potassium bromate (KBrO₃) in #160 (compare: mixture) was studied in RPBE against the same mixture, where its RPBE energy relative to the mixture of competing phases equals 197 meV per atom.
Within a symmetry test for polarity (on r²SCAN+rVV10's structure), NbLi₂NaSe₄ in #2 is found to have an ideal switching field of 0.0 MV/cm.
zinc germanium dinitride (ZnGeN₂) in #26 was studied in r²SCAN, averaged at 300 K, where its ⟨mh*⟩ equals 0.91 m_e.
IrBe3 in C2/m was studied in DFT (r2SCAN), where its E_f equals -0.54 eV per atom.